N12 gives the (010) facet of CdGePAs in Cc, No. 9 (slab thickness = 12.4 Å) an ionization potential (IP) of 4.93 eV.
HSEsol gives the (100) facet of Cs2GeI4 in I4/mmm, No. 139 (slab thickness = 14.5 Å) an ionization potential (IP) of 5.15 eV.
vdW-DF2 predicts that a sheet of Ge2SnF8 has an ionization potential (IP) of 7.66 eV.
DFT-r2SCAN gives the (010) facet of TeO2 in Fdd2, No. 43 (slab thickness = 10.6 Å) an ionization potential (IP) of 6.11 eV.
vdW-DF3-opt2 predicts that the (100) surface of Cs3VO2S2 in Imm2 (16.3 Å film) has an ionization potential (IP) of 4.20 eV.
DFT (LDA) predicts that a two-dimensional (2D) nanosheet of PtOF2 has an ionization potential (IP) of 8.84 eV.
r2SCAN+D4 predicts that the (010) facet of InAl2P3 (indium aluminum phosphide) in Cc, No. 9 (slab thickness = 5.9 Å) has an ionization potential (IP) of 5.64 eV.
DFT-HSE06 predicts that the (100) facet of Ag2CuInSe4 (silver copper indium selenide) in I-42m, No. 121 (slab thickness = 3.6 Å) (remark: doubtful: this k-mesh is coarse for a metal) has an ionization potential (IP) of 6.25 eV.